Calculated properties

Task: estimate the r²SCAN result for Pd3NiSn2Sb6 (space group R-3, no. 148) (same cell size and shape as Pd3AuSn2Sb6).
Answer: computed band gap 0.00 eV

Q: What does r2SCAN-L give for barium hexafluoroiridate(IV) (space group R-3m, no. 166)?
A: The computed band gap is 0.00 eV.

Q: What does PBEsol give for CuNbO3 (space group C2/m, no. 12) (+1.5% [100] uniaxial strain)?
A: The computed band gap is 1.09 eV.
When unstrained CuNbO3 (monoclinic, C2/m) is measured, the band gap is 2.0 eV.

Q: What does HSE06 give for BaSb (space group P-62m, no. 189)?
A: The computed band gap is 0.71 eV.

Task: estimate the HSEsol result for Sc2ZrCo3 (space group P4/mmm, no. 123).
Answer: computed band gap 0.00 eV

Task: estimate the HSE06 result for calcium orthogermanate (space group I4/mmm, no. 139) (under 16 GPa pressure).
Answer: computed band gap 6.15 eV

Q: What does HSEsol give for W6Fe7 (space group R-3m)?
A: The computed band gap is 0.00 eV.

Q: What does HSE12+SOC give for PtInGa (space group P4/nmm, no. 129)?
A: The computed band gap is 0.00 eV.